r2SCAN meta-GGA gives Y3CdN [P4/mmm] a volume of 22 A^3/atom.
SevenNet-l3i5 (machine-learned potential) predicts that ordered Ta0.5Nb1.5CoNi [Cm] (SL with (m, n) = (2, 2)) has a G_Hill of 40.54 GPa, a Young's modulus E in the Hill approximation of 114.8 GPa, a Hill-averaged Poisson ratio of 0.416, a polycrystalline longitudinal sound velocity of 5.274 km s⁻¹, a transverse acoustic velocity vT in polycrystalline form of 2.000 km s⁻¹ and a θD from elastic constants of 278.7 K.
SevenNet-l3i5 (machine-learned potential) gives PdPtTe2 [P-3m1] (SL with (m, n) = (3, 3)) a ΔHf of -0.3 eV atom⁻¹.
r2SCAN meta-GGA gives LiHg2InS4 [I-4] a ρ of 5.565 g/cm3, a mean nearest-neighbour (NN) spacing of 2.465 Å, a lattice parameter a of 5.778 Å, a lattice parameter c of 11.64 Å and an average distance from S to its 4 nearest neighbors of 2.510 Å.
DFT (PBEsol) gives BaCuGe2 [Cmcm] a ΔHf of -0.4 eV atom⁻¹.
DFT-LDA predicts that an isolated sheet of BSe (boron monoselenide) (parallel-stacked bilayer, Se on top of Se) has an ionisation energy of 5.8 eV.
RPA@r2SCAN predicts that delafossite silver aluminium oxide [R-3m] has a ΔHf of -2.2 eV atom⁻¹.
DFT-LDA gives ordered Mg0.75Zn0.25S0.5Te0.5 [Pmm2] (remark: doubtful: it includes the strain energy of another functional's geometry) a ΔHf of -1.0 eV atom⁻¹.
r2SCAN meta-GGA gives Mg2LaSmCu4 [P-6m2] (SL with (m, n) = (1, 1)) a density of states within about 0.4 eV of the Fermi energy of 0.960 states/eV per atom, a spin polarization ratio near the Fermi energy of 41.76 % and a highest spin moment of any atom of 5.329 μ_B.
MACE-MPA-0 (machine-learned potential) predicts that In2SbAs [P4/mmm] (3 + 3 superlattice) has a G_Hill of 20.74 GPa, a Young's modulus E in the Hill approximation of 54.86 GPa, a Hill-averaged Poisson ratio of 0.323, a polycrystalline longitudinal sound velocity of 3.418 km s⁻¹, a transverse acoustic velocity vT in polycrystalline form of 1.750 km s⁻¹ and a θD from elastic constants of 196.7 K.
PET-OMat-S (machine-learned potential) gives VWBC [Pmn21] (1 + 1 superlattice) a volume of 10 A^3/atom.
DFT (PBEsol) predicts that SnGeS4 [P2221] (2 + 2 superlattice) has a bulk modulus of 17 GPa.
MS1 gives Zr2FeZn [P4/mmm] an optical reflectance for 589 nm light of 48.55 %, an index of refraction at 589 nm of 3.443, an extinction coefficient at 589 nm of 2.651, an index of refraction at 193 nm of 1.166 and an extinction coefficient at 193 nm of 2.231.
MS1 predicts that an isolated sheet of SiS2 (silicon(IV) sulfide) (bilayer, 180° twist, S on top of S) has an electron affinity (EA) of 4.7 eV.
HSE06 hybrid DFT gives Ir2Co3Ni3 [Pmn2_1] (SL with (m, n) = (2, 2)) a computed energy band gap of 0.0 eV.
DFT (PBEsol) predicts that MnMoIr6 [P-6m2] (SL with (m, n) = (1, 1)) has a density of states within about 0.4 eV of the Fermi energy of 0.789 states/eV per atom, a spin polarization ratio near the Fermi energy of 36.87 % and a highest spin moment of any atom of 2.517 μ_B.
HSE06 hybrid DFT predicts that ordered Mg0.5Zn0.5O [P3m1] (SL with (m, n) = (3, 3)) has a ρ of 4.253 g/cm3, a mean nearest-neighbour (NN) spacing of 1.974 Å, a lattice parameter a of 3.264 Å, a lattice parameter c of 15.45 Å, an average distance from Zn to its 4 nearest neighbors of 1.983 Å and an average distance from Mg to its 4 nearest neighbors of 1.972 Å.
DFT (PBEsol) gives Ni2In3 [P-3m1] a density of states within about 0.4 eV of the Fermi energy of 0.342 states/eV per atom.
MACE-MPA-0 (machine-learned potential) predicts that half-Heusler TmPdSb has a volume of 23 A^3/atom.
r2SCAN0 gives ordered MgAgAs0.5P0.5 [P4mm] (SL with (m, n) = (1, 1)) a volume of 18 A^3/atom.
GW (G0W0 from HSE06) predicts that chalcopyrite zinc germanium diarsenide [I-42d] has a computed energy band gap of 1.3 eV. When ZnGeAs2 (I-42d) is measured, the band gap is 1.15 eV (chalcopyrite, 300 K).
SG4 gives MgGeSbAs [I212121] (1 + 1 superlattice) a volume of 27 A^3/atom.
r2SCAN meta-GGA gives IrRhSi2 [P2_1/m] (SL with (m, n) = (1, 1)) a volume of 14 A^3/atom.
PET-OMAD-S (machine-learned potential) gives CrB-type YGe a volume of 22 A^3/atom.